First-principles data

Formula, System, Theory, Remark, Adiabatic ionization energy (AIE) [eV]
gaseous PhNHMe, name: N-methylaniline, r²SCAN-D4//ωB97X-D3(BJ), -, 7.16
gaseous RhBr2, name: rhodium dibromide, B2GP-PLYP-D3(BJ)//ωB97X-D3(BJ), not checked against measurements; a ground state's spin is unsure; spin-contaminated, 9.49